| Crystal | System | Functional | Length of the new Si-Si bond in the product [Å] | Length of the new H-Si bond in the product [Å] |
|---|---|---|---|---|
| H-covered Si(001)-(2×1) with rebonded SB step edges, apart from the reacting sites | reaction Si3H8(g) → SiH(SiH3)2* + H* (dissociative adsorption) at two neighbouring rebonded atoms at a step's foot (bare Si and bare Si), 4.73 nm² supercell | r2SCAN+rVV10 | 2.34 | 1.49 |